First-principles data

## AlPd6Au (space group P4/mmm)
EAM (force field) results
G_VRH: 41.94 GPa
E_VRH: 116.0 GPa
stiffness matrix element C11: 199.1 GPa
stiffness matrix element C12: 149.3 GPa
stiffness matrix element C13: 149.7 GPa
stiffness matrix element C33: 198.9 GPa

## cubic ordered Zn0.25Hg0.75Se (space group P-43m, No. 215)
DFT-r2SCAN results
G_VRH: 16.17 GPa
E_VRH: 44.07 GPa
stiffness matrix element C11: 65.47 GPa
stiffness matrix element C12: 47.27 GPa
stiffness matrix element C44: 23.76 GPa
Poisson's ratio (Voigt–Reuss–Hill average): 0.362

## monoclinic ordered In0.4Al0.6As0.4Sb0.6 (space group Cm, No. 8)
PET-OMat-S (machine-learned potential) results
G_VRH: 25.97 GPa
E_VRH: 66.16 GPa
Poisson's ratio (Voigt–Reuss–Hill average): 0.274
HV (empirical estimate): 3.922 GPa
aggregate compressional wave velocity VP: 4.237 km s⁻¹
polycrystalline shear wave velocity: 2.365 km s⁻¹

## monoclinic BiAl3O6 (space group Cm, No. 8)
SevenNet-l3i5 (machine-learned potential) results
G_VRH: 31.64 GPa
E_VRH: 85.67 GPa
Poisson's ratio (Voigt–Reuss–Hill average): 0.354
aggregate compressional wave velocity VP: 5.153 km s⁻¹
polycrystalline shear wave velocity: 2.451 km s⁻¹
elastic Debye temperature θD: 356.9 K

## cubic Ca3AsN
DFT-PBEsol results
G_VRH: 55.52 GPa
E_VRH: 129.9 GPa
stiffness matrix element C11: 151.8 GPa
stiffness matrix element C12: 22.32 GPa
stiffness matrix element C44: 50.11 GPa

## trigonal ordered Sn0.25Ge0.375Si0.375 (space group P3m1, No. 156)
MACE-MPA-0 (machine-learned potential) results
G_VRH: 30.94 GPa
E_VRH: 79.59 GPa
stiffness matrix element C11: 101.3 GPa
stiffness matrix element C12: 45.56 GPa
stiffness matrix element C13: 34.78 GPa
stiffness matrix element C33: 126.9 GPa

## rhombohedral MgCdScGa3O8 (space group R3m, No. 160)
SevenNet-l3i5 (machine-learned potential) results
G_VRH: 54.92 GPa
E_VRH: 146.9 GPa
stiffness matrix element C11: 237.1 GPa
stiffness matrix element C12: 112.3 GPa
stiffness matrix element C13: 98.86 GPa
stiffness matrix element C33: 263.1 GPa

## tetragonal ordered Ga0.75Al0.25Sb (space group P-4m2, No. 115)
DFT-PBE results
G_VRH: 28.05 GPa
E_VRH: 69.73 GPa
stiffness matrix element C11: 86.65 GPa
stiffness matrix element C12: 17.42 GPa
stiffness matrix element C13: 31.70 GPa
stiffness matrix element C33: 71.74 GPa

## La4Zr3O12 (space group R-3)
MACE-MPA-0 (machine-learned potential) results
G_VRH: 66.95 GPa
E_VRH: 172.5 GPa
stiffness matrix element C11: 277.8 GPa
stiffness matrix element C12: 132.6 GPa
stiffness matrix element C13: 86.69 GPa
stiffness matrix element C33: 145.1 GPa

## monoclinic InGa5Sb6 (space group Cm, No. 8)
PET-MAD-S 1.6 (machine-learned potential) results
G_VRH: 28.58 GPa
E_VRH: 71.29 GPa

## tetragonal Sr3ZrTi2O9 (space group P4/mmm, No. 123)
rigid-ion Morse (force field) results
G_VRH: 101.4 GPa
E_VRH: 254.5 GPa
stiffness matrix element C11: 313.6 GPa
stiffness matrix element C12: 96.36 GPa
stiffness matrix element C13: 105.4 GPa
stiffness matrix element C33: 312.7 GPa

## full-Heusler TaFe2Al (space group Fm-3m)
PET-OMat-S (machine-learned potential) results
G_VRH: 140.9 GPa
E_VRH: 348.6 GPa
Poisson's ratio (Voigt–Reuss–Hill average): 0.237
aggregate compressional wave velocity VP: 6.291 km s⁻¹
polycrystalline shear wave velocity: 3.695 km s⁻¹
elastic Debye temperature θD: 520.5 K